{"compound": "CoCp(CO)2 adsorbed on amorphous SiO2 with 4.1 Si-CH3 per nm²", "system": "0.69 intact molecules per nm²", "method": "HSE06-D3//r2SCAN+rVV10", "remark": "not checked against measurements; one small patch, and a learned potential made the glass", "adsorption energy (negative if bound) [eV]": -0.74}